Formula, Space group, Theory, Result
cubic Ir2Mo3O12, No. 198, r²SCAN+U, incompressibility 75 GPa
IrGeAs, Pmn21, DFT (r2SCAN), total magnetic moment per atom 0.00 μB per atom